DFT results

formula; system; functional; distance from the Y atom to its nearest neighbour, C (charge +2) [Å]; displacement of the Y atom from the lattice site (charge +2) [Å]; distance from the Y atom to its nearest neighbour, C (charge +1) [Å]; displacement of the Y atom from the lattice site (charge +1) [Å]; distance from the Y atom to its nearest neighbour, C (charge 0) [Å]; displacement of the Y atom from the lattice site (charge 0) [Å]
diamond (carbon); point defect Y_C; r²SCAN; 1.91; 0.35; 1.89; 0.42; 1.91; 0.31